{"formula": "Mg8Ru", "sg": "#139", "xc": "r²SCAN", "ρλ along the worst axis [×10⁻¹⁶ Ω m²]": 22.9}
{"formula": "CaAg5Zn7", "sg": "#44", "xc": "r²SCAN", "ρλ along the worst axis [×10⁻¹⁶ Ω m²]": 15.6}
{"formula": "Y2MgCu4Ga3", "sg": "#115", "xc": "r²SCAN", "ρλ along the worst axis [×10⁻¹⁶ Ω m²]": 18.3}
{"formula": "Ca2PtIn6", "sg": "#164", "xc": "r²SCAN", "ρλ along the worst axis [×10⁻¹⁶ Ω m²]": 17.4}